{"formula": "clean In₂O₃(111) slab with the bixbyite structure", "case": "ligand transfer O* + COF2 → O-COF* + F*, which hands F to a top In atom (originally bonded to 5 O), simulation cell with a 1.78 nm² cross-section parallel to the surface", "xc": "HSE06-D3(BJ)//r²SCAN+rVV10", "remark": "not checked against measurements; a barrierless path may exist; a higher saddle may lie on the way; the saddle covers only a later part of the step", "activation barrier (from the adsorbed state) [eV]": 0.10, "transition-state energy (relative to the separated reactants) [eV]": -1.32}
{"formula": "monoclinic ZrO₂ (P21/c) alloyed with Ce at 12.5% of the metal sites", "case": "in-plane lattice fixed to the polar phase's (111) plane at +2% biaxial strain, most stable orientation of this phase, one Zr₂₈Ce₄O₆₄ special quasirandom structure", "xc": "HSE06 on r²SCAN+rVV10 geometries", "remark": "not checked against measurements", "energy relative to the polar Pca21 film [meV per formula unit]": 1.6}